{"formula": "Ta3N5", "sg": "Cmcm", "case": "Ga on Ta's site, on the 8f site with 6 N neighbours at a mean 2.09 Å", "xc": "HSE06", "remark": "this charge state isn't settled", "distance from the Ga atom to its nearest neighbour, N (charge +2) [Å]": 1.94, "displacement of the Ga atom from the lattice site (charge +2) [Å]": 0.27, "distance from the Ga atom to its nearest neighbour, N (charge +1) [Å]": 1.93, "displacement of the Ga atom from the lattice site (charge +1) [Å]": 0.27, "distance from the Ga atom to its nearest neighbour, N (charge -2) [Å]": 1.92, "displacement of the Ga atom from the lattice site (charge -2) [Å]": 0.10}